r2SCAN meta-GGA predicts that gold on the titanium site in Si3Ti5 (P6_3/mcm) (most favorable crystallographically distinct site, rich conditions limited only by the pure elements or spontaneous vacancies, no other intermetallics or compounds included) (remark: not checked against measurements) has a defect formation energy of dissolved Au, Ti-rich chemical potentials, bulk Au reference of 1.46 eV and a defect formation energy of dissolved Au, Si-rich chemical potentials, bulk Au reference of 0.16 eV.
PBEsol on rescaled r²SCAN geometries gives hydrogen at an interstitial site in AlNi (Pm-3m) (energetically preferred site, H with 2 neighboring Ni, referenced to H2 gas) (remark: not checked against measurements) an E_sol (no ZPE) of 0.53 eV and a solution energy with zero-point vibrational energy (ZPVE) evaluated at the r2SCAN level of 0.59 eV.